DFT results

MnNi4 (I4/mmm)
functional: PBE
magnetization M: 1.14 Bohr magnetons per atom
experimental value: Ni0.8Mn0.2 (alloy): saturation moment per atom 0.43 μB (96 K, at elevated temperature, not extrapolated to 0 K, magnetization)

MnFeNi2 (Imm2), -0.5% biaxial strain in the (100) plane
functional: PBEsol
magnetization M: 0.00 Bohr magnetons per atom

MnNi2Zn (No. 47), shear strain of +3% between the [010] and [100] directions
functional: PBE
magnetization M: 1.08 Bohr magnetons per atom

MnZnOTe (P3m1), +2% biaxial strain in the (0001) plane, other dimensions held
functional: PBE
magnetization M: 1.25 Bohr magnetons per atom